First-principles data

r²SCAN+rVV10 predicts that a surface Al atom (bonded to 6 Ni and 4 Al, and to O of the adsorbate; level with the adsorbate-free surface's top heavy atom; one of 2 alike) beside reacted N2O (split into N2 (on Ni) and O (on Al and Ni)) on bare NiAl(110) surface (adsorbed at a surface density of 1.08 × 10¹⁴ per cm²) (remark: other products may be lower) has a smallest bond length d(Al–Ni) of 2.48 Å, a length of the longest aluminum–nickel bond of 2.67 Å, a shortest Al–Al bond length of 2.84 Å, a largest bonded Al–Al distance of 2.95 Å and an aluminum–oxygen bond distance to the adsorbate of 1.80 Å.